Simulation summary

The reaction Al-O + H2O → Al-OH + H-O of one molecule with one Al-O bond in Al3O3N in the amorphous state (at one 1.72 Å bond picked as typical, with the attacked Al bonded to 3 O and 1 N, and the leaving O to 3 Al at angles of 109° and 144° to the bond, at the transition state) was studied in r²SCAN+rVV10 (remark: a learned potential made the glass; other bonds change too; the attacked bond doesn't fully break), where its distance from the attacked Al to the leaving O equals 1.83 Å, its distance from the attacked Al to the molecule's O equals 1.95 Å, its distance from the molecule's O to the transferred H equals 1.06 Å and its distance from the leaving O to the transferred H equals 1.43 Å.
The reaction Al-O + HF → Al-F + H-O of one molecule with one Al-O bond in HfAl2O5 in the amorphous state (at one 1.85 Å bond picked for a low transition state, with the attacked Al bonded to 5 O, and the leaving O to 3 Al at angles of 95° and 125° to the bond, in the product) was studied in r²SCAN+rVV10 (remark: a learned potential made the glass; other bonds change too; the molecule falls apart with no barrier; the attacked bond doesn't fully break), where its distance from the attacked Al to the leaving O equals 1.94 Å, its distance from the attacked Al to the molecule's F equals 1.90 Å, its distance from the molecule's F to the transferred H equals 2.24 Å and its distance from the leaving O to the transferred H equals 0.98 Å.
The reaction Al-O + HF → Al-F + H-O of one molecule with one Al-O bond in Zr2Al2O7 in the amorphous state (at one 1.78 Å bond picked as typical, with the attacked Al bonded to 5 O, and the leaving O to 2 Al and 1 Zr at angles of 95° and 136° to the bond, in the product) was studied in r²SCAN+rVV10 (remark: a learned potential made the glass; other bonds change too; the molecule falls apart with no barrier; the attacked bond doesn't fully break), where its distance from the attacked Al to the leaving O equals 1.87 Å, its distance from the attacked Al to the molecule's F equals 1.75 Å, its distance from the molecule's F to the transferred H equals 1.92 Å and its distance from the leaving O to the transferred H equals 0.98 Å.